With r2SCAN ΔSCF on HSE06 geometries, we obtain for a Ge atom (bonded to 2 Si at 2.39 to 2.69 Å and 2 Ge at 2.45 to 2.52 Å; 2.1 Å from the defect's centre; 6.6 Å into the Si0.5Ge0.5 from the interface) at a Ge vacancy (charge -2; 7.8 Å into the Si0.5Ge0.5 from the interface) in a stack of commensurately grown Si0.5Ge0.5 on the (001) surface of silicon (remark: atoms' shifts narrowly missed their lab check; one small model of the interface) a Ge 2p XPS peak shift towards higher binding energy from the mean peak position inside defect-free Si0.5Ge0.5 of -0.88 eV.

Calculations on a complex of a C substitutional and a S substitutional in Ge (at the measured lattice, charge 0, atom: Ge with 1 C at 1.94 Å and 3 Ge at 2.46 to 2.51 Å, 1.9 Å from the defect) with r2SCAN ΔSCF (remark: such values missed their lab check; one k-point can split like atoms by about 0.3 eV) yield a Ge 2p binding energy shift with respect to the pristine bulk of 0.01 eV, a Ge 2p BE shift due to initial-state effects, relative to the perfect lattice of -0.07 eV and a final-state contribution to the Ge 2p core-level shift relative to the perfect crystal of 0.08 eV.